Calculated properties

[r2SCAN+rVV10+SOC] SnGeTe2 in Cm, no. 8, Sb_{Sn} center (site 3 of 4), 1 in 12 (remark: doubtful: it includes the strain energy of another functional's geometry): energy of substitution = 1.00 eV
[r2SCAN meta-GGA] Ca2LaAlN in P2/m, no. 10, Fe_{Al} center, 1 in 6: a-axis length = 4.918 Å, b lattice parameter = 4.926 Å, cell parameter along the c axis = 5.046 Å, mean dopant–neighbour distance over the 12 closest atoms = 3.534 Å, volumetric strain based on volume per atom = -0.259 %
[r2SCAN meta-GGA] Au2AgAl in P4/mmm, no. 123 (remark: doubtful): avg. Fermi velocity v_F = 10.19 10⁵ m/s
[HISS] Li2BaSrSb2(11-20) surface in P-3m1, no. 164, 7.2 Å film: calculated energy gap = 1.43 eV
[PBEsol+DMFT] B2 ruthenium monosilicide: maximum PM-phase persistent d-shell moment = 0.024 μB, largest unscreened (instantaneous) d-shell local moment = 1.397 μB
[GGA-PBEsol] Fe3RuP4 in C2: ΔH_f = -0.46 eV/atom
[r2SCAN meta-GGA] AgCd2GaSe4(100) surface in I-42m, no. 121, 9.0 Å film: surface energy = 0.58 J m-2
[r2SCAN meta-GGA] Cs3GaP2 in P2_1/c, no. 14, Hg_{Ga} center (site 1 of 2), 1 in 8: a-axis length = 11.31 Å, b lattice parameter = 8.695 Å, cell parameter along the c axis = 19.18 Å, mean dopant–neighbour distance over the 3 closest atoms = 2.512 Å, volumetric strain based on volume per atom = 0.677 %
[MACE-MPA-0 (machine-learned potential)] Pd3Te in I-4, no. 82: Hill shear modulus = 11.60 GPa, Young's modulus (Voigt–Reuss–Hill average) = 33.74 GPa, C11 = 133.9 GPa, C12 = 117.7 GPa, C13 = 114.4 GPa, C33 = 134.3 GPa
[rMS-RPBEl] HfTaSi2C4(11-20) surface in P3m1, no. 156, 8.1 Å film: calculated energy gap = 0.00 eV
[DFT-LDA] Ag5In4 in P-1, no. 2, neutral Ag_{In} center (next to 9 Ag and 3 In), 36-atom cell, In-rich (remark: doubtful: it includes the strain energy of another functional's geometry): formation energy E_f = 0.13 eV
[LDA (VWN)] Ge2AlTaO6 in R3, no. 146: m_e* = 1.70 m₀